First-principles data

[MACE-MPA-0 (machine-learned potential)] tetragonal Fe₃Ir₂Co₃Ga₂ in P4mm, no. 99: volume = 13 Å³/atom
[PET-OMat-S (machine-learned potential)] monoclinic Au₃AgSn₄ in P2/m, no. 10: volume = 24 Å³/atom